We ran B3LYP-D4/C-PCM on transition state 2 in the aqueous-phase scission of the Ge-Ge bond of GeH<sub>2</sub>(GeH<sub>3</sub>)-GeH<sub>3</sub>, a cluster model of Ge, by the OH⁻ anion (6 further explicit waters, etchant at 1 mol/L, direct path with no adduct; at this point: H transfer) and found that its Ge–Ge(leaving group) distance is 4.243 Å and its magnitude of the imaginary vibrational frequency is 1288 cm-1.

When nickel substituting for gallium in gallium phosphide (charge-state-specific ground-state geometry) is calculated with HSE06 (remark: not checked against measurements), the lowest eigenvalue of the elastic dipole tensor in charge state -1, with the Fermi level at the VBM (positive for lattice expansion) is -3.6 eV, the intermediate principal component of the defect elastic dipole in charge state -1, Fermi energy at the valence-band maximum, positive for a defect that expands the host is -3.6 eV and the largest eigenvalue of the defect force-dipole tensor at charge -1, with the Fermi level at the valence band edge (positive when the defect expands the lattice) is 0.6 eV.

We ran DD-PBE0 on HSE06 geometries on Os on Zn's site in wurtzite ZnO in P63mc (charge +3, spin 1/2, about Cs symmetry, nucleus: Os with 5 O at 1.79 to 2.07 Å, part of the defect and with the most spin) (remark: transition-metal guests' couplings missed their lab check; much of the isotropic part may be the PAW potential's error; the PAW potential made test molecules' isotropic parts too large; the orbital term is left out, and may be large; the isotropic part lacks core polarization) and found that its ¹⁸⁹Os isotropic hyperfine coupling constant is -333 MHz.

When the decomposition of SiH<sub>4</sub>* into SiH<sub>3</sub>* and H* over Si-terminated C54 TiSi<sub>2</sub>(111) with CH<sub>3</sub> preadsorbed at 10.3 × 10¹⁴ cm⁻² (periodic surface cell of 1.36 square nanometres) is calculated with RPBE//rev-vdW-DF2 (remark: the surface itself rearranges; the layer has a lower arrangement that the search missed; may include a further rebuilding of the surface; the reactant is unbound in this method, so this means little), the intrinsic activation energy of the surface step, from the adsorbed reactant is 1.30 eV.

When an O atom (bonded to 3 In and 1 Ga at 1.89 to 2.60 Å) in amorphous In-Ga oxide (In:Ga = 2:1) (defect-free, quenched sample 5) is calculated with r²SCAN (remark: such values missed their lab check; a learned potential made the glass), the C_Q(¹⁷O) is 4.54 MHz and the η<sub>Q</sub> is 0.20.

When gallium substituting for hafnium next to yttrium substituting for zirconium in ordered Hf<sub>0.5</sub>Zr<sub>0.5</sub>O<sub>2</sub> in Pc, #7 (polar orthorhombic phase, Hf and Zr in alternate (001) planes, charge -1, spin 1/2, about C1 symmetry, nucleus: O with 2 Hf at 2.03 to 2.23 Å and 1 Zr at 2.18 Å, 2.51 Å from the atom with the most spin) is calculated with r2SCAN on HSE06 geometries (remark: this charge is never the stable one; in a test radical the isotropic part was over 25% off the all-electron value), the ¹⁷O isotropic hyperfine coupling constant is -27.0 MHz and the ¹⁷O dipolar hyperfine coupling T (A∥ = a<sub>iso</sub> + 2T) is -22.7 MHz.

When a single W adatom on Al(111) with Ag in a quarter of its top layer is calculated with r2SCAN+rVV10 (remark: a lower site may have been missed; the adatom is metastable, as it's lower once it enters or rearranges the surface; functionals disagree on its spin; the added element's arrangement is assumed), the place-exchange energy with a surface atom is -3.723 eV.

When aqueous Si-B bond cleavage of SiF<sub>3</sub>-BH<sub>3</sub>⁻ (boron-doped silicon cluster model) by OH⁻ (explicit solvation by 3 further H2O, 1 mol dm⁻³ etchant, by an associative mechanism) is calculated with DLPNO-CCSD(T)/CBS//B3LYP-D4 plus ωB97M-V/SMD solvation (remark: this method missed its lab check; continuum solvation is poor at so high a charge), the relative Gibbs energy of intermediate 3 (adduct, 25 °C, separated reactants = 0) is 6.1 kJ mol⁻¹ and the Gibbs energy ΔG of the post-reactive complex relative to the reactants at infinite separation (25 °C) is -113.2 kJ mol⁻¹.

When the protolytic elimination of HI from TaFI<sub>4</sub> + HF to form TaF<sub>2</sub>I<sub>3</sub> in the gas phase is calculated with PW6B95-D3(BJ)//ωB97X-D3(BJ) (remark: the same calculation in ωB97M-V missed its lab check on transition metals' reaction enthalpies), the ΔH<sub>rxn</sub> at 298 K is -47.3 kJ mol⁻¹.

When perovskite SrTiO3 ((110) film at 0% biaxial strain, space group R3c, pseudocubic axes a ≤ b) is calculated with r2SCAN+rVV10 (remark: this method missed its lab check; functionals disagree on how polar it is; the cell is polar, so this may be a frozen ferroelectric's response; its symmetry isn't settled; r2SCAN+rVV10 missed a lab check of how strain shifts anatase's soft mode; omits the quantum motion that keeps real SrTiO3 non-polar), the frequency of the b-polarised soft phonon is 18 cm-1, the soft-mode fraction of the ionic dielectric constant along a is 0.36 and the fractional soft-mode contribution to ε<sub>ion</sub> along b is 0.36.

When a dangling bond on an As atom bonded to one Al, one Ga and one In, near the interface of Al<sub>2</sub>O<sub>3</sub> with As-terminated In<sub>0.5</sub>Ga<sub>0.5</sub>As(001) (1.0 Å into the In0.5Ga0.5As from interface 2, the lower As-terminated (001) face of In0.5Ga0.5As against Al2O3, total charge 0, reaction: As-H + HCl → As-Cl + H2) is calculated with r²SCAN (remark: one path at one site in one model; an end point may not be fully relaxed; not checked against measurements), the reactant-state energy measured from the neutral passivated site and a gas-phase HCl molecule at infinite separation is 1.36 eV and the total-energy change from separated reactants to separated products is 0.21 eV.

When Al on Hf's site next to S on O's site in monoclinic HfO2 in P21/c (charge +3, at a 3-fold site of O, C1 symmetry, atom: the defect's S, with 2 O, 1 Al and 2 Hf as neighbours) is calculated with r²SCAN, the Einstein frequency along the stiffest axis (all other atoms fixed) is 580 cm-1, the Einstein-oscillator wavenumber ν̃_E for one atom vibrating along its second-stiffest axis in an otherwise rigid lattice is 512 cm-1 and the Einstein wavenumber along the softest principal axis (all other atoms fixed) is 401 cm-1.

When an O atom (bonded to 3 Ga; 1.82 Å from the defect) at an O vacancy (charge +2; the missing O was bonded to 3 Ga; nearest metals Ga at 1.7 Å, Ga at 2.1 Å, Ga at 2.8 Å, Ga at 3.1 Å and Ga at 3.6 Å) in Ga<sub>2</sub>O<sub>3</sub> with an amorphous structure is calculated with r²SCAN (remark: not checked against measurements; a learned potential made the glass; includes a lasting rearrangement of the glass; without the cell's charged background, about 0.2 eV higher per unit of positive charge; with the core hole its sign may differ), the initial-state oxygen 1s core-electron binding energy minus its mean value in the film without defects is 1.47 eV and the defect-induced initial-state shift in the O 1s binding energy of the same atom is 1.33 eV.

We ran r2SCAN+rVV10 on the etch step (*O)3Si(OSi(CH3)3) + HF(g) + NH3(g) → (*O)2SiF(OSi(CH3)3) + *OH + NH3(g) (HF breaking the Si-O back bond, with NH3 as the proton's relay) on amorphous SiO<sub>2</sub> terminated by -OSi(CH₃)₃ at 2.1 nm⁻² and -OH at 2.1 nm⁻² (four-coordinate Si site, Si-O = 1.59/1.61/1.65/1.65 Å in the initial state, 1.61 Å bond dissociates, 1.45 nm² periodic cell) (remark: this method missed its lab check on barriers; a better way to the gas may need less; one patch of a glass that a learned potential made; one site of one small amorphous model) and found that its overall activation barrier including desorption (largest uphill energy difference from any state to a later one) is 1.30 eV.

We ran rev-vdW-DF2 on interstitial O in the subsurface of Al/Ru-terminated RuAl(110) (8 O* per cell, areal density 10.5 nm⁻², weakest-binding one moved to its minimum-energy site 2.15–4.3 Å under the surface, other O* staying adsorbed) and found that its maximal host-lattice displacement u<sub>max</sub> produced jointly by all O atoms in the cell is 0.51 Å and its host deformation energy E<sub>def</sub> (per cell, all O atoms combined) is 2.05 eV.

When tetragonal Hf<sub>0.5</sub>Zr<sub>0.5</sub>O<sub>2</sub>:Ca,Ta (P42/nmc, 3.12% Ca and 6.25% Ta relative to all cations) (fully relaxed, single Zr<sub>15</sub>Hf<sub>14</sub>Ta<sub>2</sub>CaO<sub>64</sub> SQS) is calculated with r2SCAN+rVV10 (remark: this method missed its lab check; the tetragonal cell is distorted, and is tetragonal only on average), the relative energy with respect to the ferroelectric Pca2_1 phase is 40.4 meV per formula unit.